DFT results

| formula | case | functional | remark | ²H QCC (C_Q) [MHz] | EFG asymmetry parameter η |
|---|---|---|---|---|---|
| reduced-density amorphous InGaZnO4 (ρ = 4.75 g cm⁻³) | H atom (of a hydroxyl; nearest O at 0.980 and 2.08 Å; its O has In at 2.22 Å (which has 5 O), In at 2.27 Å (5 O), In at 2.33 Å (5 O)) at an O vacancy holding two H (charge +2; as one H on metal and a hydroxyl; the missing O was bonded to 2 In, 1 Ga and 1 Zn; nearest metals Ga at 1.9 Å, In at 2.2 Å, In at 2.6 Å, Zn at 2.6 Å and Zn at 3.5 Å) | HSE06 on r²SCAN geometries | such values missed their lab check, which had only other elements; a learned potential made the glass | 0.258 | 0.07 |